First-principles data

r2SCAN predicts that an O atom (bonded to 1 Ga and 2 Zn; 3.15 Å from the defect) at an O vacancy holding two H (charge +2; as one H on metal and a hydroxyl; the missing O was bonded to 3 Ga; nearest metals Ga at 1.8 Å, Ga at 1.9 Å, Ga at 2.2 Å, Ga at 3.4 Å and Ga at 3.7 Å) in amorphous Ga-Zn oxide (Ga:Zn = 5:1) (remark: not checked against measurements; a learned potential made the glass; without the cell's charged background, about 0.2 eV higher per unit of positive charge; with the core hole its sign may differ) has an initial-state O 1s core-level binding energy shift relative to the O average in the defect-free film of -0.76 eV and an initial-state ΔBE(O 1s) vs. the same atom without the defect of 0.14 eV.
ωB97M-V/C-PCM//B3LYP-D4 predicts that the aqueous cleavage of the Si-C bond of Si(OH)3-C≡CH (a cluster model of a low-k film, as made or after a plasma) by water (neat H₂O, associative path, 3 added explicit H₂O) (remark: this method missed its lab check; the change with temperature is unreliable) has a log10 of the pseudo-first-order Eyring rate constant per bond in s⁻¹ at 80 °C in pure water of -5.8 and a log10 of the pseudo-first-order Eyring rate constant per bond in s⁻¹ at 160 °C in pure water of -4.0.